Calculated properties

bare Ru(0001), tricarbonyl(trimethylenemethane)ruthenium adsorbed on a full inhibitor layer of hexanethiol (bound by HexSH → C6H13S* + ½ H2; 5.7 per nm²), less one molecule per cell,, 1.57 nm² cell, gas at 10 Pa | transition-state theory on optB88-vdW//r²SCAN+rVV10 (remark: not checked against measurements; with estimated vibrations) | log10(equilibrium coverage) of the molecularly adsorbed species at 250 °C, as a fraction of sites and with reactions neglected -6.9
slab model of the monoclinic HfO2 (-111) surface (P21/c, free-standing, 6 cation layers), bare, doped with 1 Al for Hf and 1 F for O per 44 Å² cell, dopants in the outermost cation layer | r²SCAN on r²SCAN+rVV10 geometries (remark: the same calculation in r2SCAN+rVV10 missed its lab check) | Al segregation energy ΔE_seg (mid-film reference, negative when energetically preferred) -1.077 eV per Al
gaseous Cu(acac)2, name: bis(acetylacetonato)copper | binary-encounter-Bethe (BEB) theory on Hartree-Fock orbitals with an ωB97M-V threshold (remark: not checked against measurements; Hartree-Fock's electronic state may differ from DFT's) | ⟨σ_ion v⟩ for Maxwellian electrons at kT_e = 2 eV 6.8e-16 m³/s | ⟨σ_ion v⟩ for Maxwellian electrons at kT_e = 3 eV 4.9e-15 m³/s | ⟨σ_ion v⟩ for Maxwellian electrons at kT_e = 5 eV 3.2e-14 m³/s | ⟨σ_ion v⟩ for Maxwellian electrons at kT_e = 10 eV 1.8e-13 m³/s
c-indium(III) oxide, point defect Mn_{In}, defect charge 0, spin quantum number 2, In lattice site coordinated to 6 O, ⟨d⟩ = 2.19 Å, point symmetry approx. C2 | DFT-HSE06 | N↑ − N↓ summed over all In atoms 0.03 electrons | N↑ − N↓ summed over all Mn atoms 3.88 electrons | N↑ − N↓ summed over all O atoms 0.09 electrons
quartz (silica) (space group P3221), nearest-neighbor C_{Si}–O_{i} pair, charge -1, spin 1/2, about C1 symmetry, nucleus: Si with 4 O at 1.58 to 1.63 Å, 3.59 Å from the atom with the most spin | DD-PBE0 on HSE06 geometries (remark: this charge is never the stable one; the isotropic part lacks core polarization) | Si-29 contact hyperfine constant 1.21 MHz | ²⁹Si anisotropic hyperfine parameter b (with A∥ = a + 2b) 0.29 MHz
bare non-crystalline InGaZnO4, surface O atom (bonded to H, Ga and In; 0.1 Å below the adsorbate-free surface's top heavy atom) beside reacted hexafluoroacetylacetone (enol) (split into C5HF6O2 (on In and Zn) and H (on O)), 0.86 nm⁻² coverage | PBEsol ΔSCF on r²SCAN+rVV10 geometries (remark: its lab check passed, but had no case like this; one small patch, and a learned potential made the glass; other products may be lower) | O 1s binding energy (referenced to the vacuum level of the adsorbate-free surface, calibrated to one measured line) 538.53 eV | O 1s binding energy shift relative to the substrate peak 2.45 eV
gas-phase dissociative electron attachment e⁻ + HfF4(PMe3) → HfF3(PMe3)⁻ + F | r²SCAN-D4//ωB97X-D3(BJ) (remark: not checked against measurements) | thermodynamic threshold energy at 0 K 6.66 eV
Si(100)-2×1 with the dangling bond of every dimer atom saturated by one Cl, etch step (*Si)2(*SiCl)SnCl + Cl2(g) → (*Si)(*SiCl)SnCl2 + *SiCl (Cl2 breaking the Sn-Si back bond; Sn in place of the reacting Si atom), simulation cell of 1.18 nm² | HSE06-D3(BJ)//r²SCAN+rVV10 (remark: not checked against measurements) | adsorption energy E_ads before reaction (negative = exothermic) -0.20 eV | energy of reaction (infinitely separated reactants to product) -1.45 eV
coherent epitaxial Pt film on Al(111), 2 monolayers | r²SCAN+rVV10 | electronic work function (EWF) 5.98 eV | minimum first-layer–substrate Al distance 2.51 Å | abs(μ_spin) per atom (Hirshfeld, top layer) 0.00 Bohr magnetons | first moment of the top layer's d-projected DOS relative to E_F -1.99 eV
amorphous In-Ga-Zn oxide (In:Ga:Zn = 3:2:1), O atom (neighbours Ga at 1.82 Å (which has 3 O), Ga at 1.89 Å (4 O), In at 2.12 Å (6 O); 3.03 Å from the defect) at an O vacancy (charge +1; the missing O was bonded to 1 In and 2 Ga; nearest metals In at 2.1 Å, Ga at 2.2 Å, Ga at 2.4 Å, Ga at 3.2 Å and In at 3.8 Å) | DFT-r2SCAN (remark: a learned potential made the glass; this form is never the stable one in HSE06) | N_s↑ − N_s↓ in the atom's PAW sphere 0.008 electrons | p contribution to the atom's net spin in its projector augmented-wave (PAW) sphere 0.052 electrons
O vacancy near the amorphous ZrO2/amorphous Al2O3 interface, 0.3 Å from interface 2 in a-Al2O3, coordinated by 1 Al and 2 Zr | HISS (remark: one site in one model; one charge is only metastable; the defect moves or rebonds away from this site; not converged with the cell's size; a lower structure may be missing; the same calculation in HSE06 missed its lab check) | defect level (+2/+1) above E_V of a-ZrO2 6.44 eV
excess oxygen atom in a-Ti35Al15N50, mean across supercells | DFT-r2SCAN (remark: not checked against measurements; the glass itself settled at a saddle, which makes this unsure; leaves out a cell with no converged saddle; a learned potential made the glass) | zero-point correction to the activation energy of permeation (from triplet O2 gas) 0.02 eV